First-principles data

Formula	Symmetry	Method	Result
Au3CuSb4Sr2	P-4m2	r²SCAN+rVV10	ρλ figure of merit along the worst transport axis 77.7 ×10⁻¹⁶ Ω m²
CoHf6Sn2	P-62m	r²SCAN	ρλ figure of merit along the worst transport axis 57.2 ×10⁻¹⁶ Ω m²
Ba5Pt2Au5	C2/m	r²SCAN	ρλ figure of merit along the worst transport axis 39.7 ×10⁻¹⁶ Ω m²
AgCu3Sn4Sr2	P-4m2	r²SCAN	ρλ figure of merit along the worst transport axis 19.8 ×10⁻¹⁶ Ω m²
Ag5Au2Cu	Pbam	r²SCAN	ρλ figure of merit along the worst transport axis 10.5 ×10⁻¹⁶ Ω m²
In2ScZr	Pmmm	r²SCAN	ρλ figure of merit along the worst transport axis 39.6 ×10⁻¹⁶ Ω m²
MoFeNiPt	I-4m2	r²SCAN	ρλ figure of merit along the worst transport axis 16.5 ×10⁻¹⁶ Ω m²; degree of spin polarization of the current -9 %
GaPd5Pt6	Immm	r²SCAN	ρλ figure of merit along the worst transport axis 10.0 ×10⁻¹⁶ Ω m²
Ni2Rh9Ir	P4/mmm	r²SCAN	ρλ figure of merit along the worst transport axis 16.0 ×10⁻¹⁶ Ω m²
Au3Nb13	Amm2	r²SCAN	ρλ figure of merit along the worst transport axis 15.1 ×10⁻¹⁶ Ω m²
Al4Au2CaSi	P4/nmm	r²SCAN	ρλ figure of merit along the worst transport axis 26.3 ×10⁻¹⁶ Ω m²
Hf2In3Pd4	P-3m1	r²SCAN	ρλ figure of merit along the worst transport axis 24.5 ×10⁻¹⁶ Ω m²